hexagonal Mo3TiS8 in P-6m2 by PBE => near-Fermi-level density of states (DOS, window half-width ≈ 0.4 eV) 0.116 states/eV per atom
pyrite-type IrS2 by r²SCAN => near-Fermi-level density of states (DOS, window half-width ≈ 0.4 eV) 0.647 states/eV per atom
hexagonal Mo2TaC3 in P-6m2, +1.6% [0001] uniaxial strain, lateral dimensions fixed by PBE => near-Fermi-level density of states (DOS, window half-width ≈ 0.4 eV) 0.410 states/eV per atom, E_strained − E_unstrained 6.638 meV atom⁻¹, uniaxial stress σ (positive in tension) 12.12 GPa
tetragonal Ni7Co2Fe2Cu in P-4m2 by PBEsol => near-Fermi-level density of states (DOS, window half-width ≈ 0.4 eV) 0.992 states/eV per atom, degree of spin polarisation around EF -55.16 %, maximum local spin moment 2.631 μ_B
orthorhombic Al6Ni3Rh2Pt in Pmm2, +4.5% isotropic strain within the (100) plane by PBE => near-Fermi-level density of states (DOS, window half-width ≈ 0.4 eV) 0.405 states/eV per atom
YBCO (YBa2Cu3O7), +0.75% shear strain between [010] and [100] by PW91 => near-Fermi-level density of states (DOS, window half-width ≈ 0.4 eV) 0.335 states/eV per atom
Mo2VReS8 in Pmm2, -2.4% biaxial strain in the (010) plane by r2SCAN+D3(BJ) => near-Fermi-level density of states (DOS, window half-width ≈ 0.4 eV) 0.395 states/eV per atom, E_strained − E_unstrained 15.44 meV atom⁻¹, avg. in-plane stress (+ = tension) -6.007 GPa
trigonal Al10MoNi in P312, under biaxial strain of -1.5% in the (0001) plane, other dimensions fixed by PBE => near-Fermi-level density of states (DOS, window half-width ≈ 0.4 eV) 0.489 states/eV per atom, E_strained − E_unstrained 5.377 meV atom⁻¹, avg. in-plane stress (+ = tension) -3.835 GPa
hexagonal Pd2Co5SiGe3 in P-6m2, at a pressure of 6 GPa by PBEsol => near-Fermi-level density of states (DOS, window half-width ≈ 0.4 eV) 0.867 states/eV per atom, degree of spin polarisation around EF -33.22 %, maximum local spin moment 1.169 μ_B
orthorhombic Au3AgO8 in Amm2 by AM05 => near-Fermi-level density of states (DOS, window half-width ≈ 0.4 eV) 0.328 states/eV per atom
monoclinic TaZr3Se8 in P2/m by rev-vdW-DF2 (remark: doubtful: the average over energy may be far from the value at the Fermi level itself, and can even change the other way) => near-Fermi-level density of states (DOS, window half-width ≈ 0.4 eV) 0.296 states/eV per atom
Pb3SnRu2O9 in P4/mmm, +1.5% biaxial strain in the (110) plane, other dimensions held by PBEsol (remark: doubtful: the average over energy may be far from the value at the Fermi level itself, and can even change the other way) => near-Fermi-level density of states (DOS, window half-width ≈ 0.4 eV) 0.380 states/eV per atom, degree of spin polarisation around EF -15.73 %
monoclinic VTiNb2S8 in Cm by LDA => near-Fermi-level density of states (DOS, window half-width ≈ 0.4 eV) 0.498 states/eV per atom, maximum local spin moment 0.001 μ_B
monoclinic InGa6YN8 in C2/m, at a pressure of 12 GPa by LDA => near-Fermi-level density of states (DOS, window half-width ≈ 0.4 eV) 0.044 states/eV per atom
Mo3Sb7 in Im-3m by PBE (remark: doubtful) => near-Fermi-level density of states (DOS, window half-width ≈ 0.4 eV) 0.722 states/eV per atom
hexagonal CoMnSc12Te4 in P-62m, +0.75% isotropic strain within the (0001) plane by PBEsol => near-Fermi-level density of states (DOS, window half-width ≈ 0.4 eV) 1.025 states/eV per atom, E_strained − E_unstrained 1.092 meV atom⁻¹, avg. in-plane stress (+ = tension) 1.117 GPa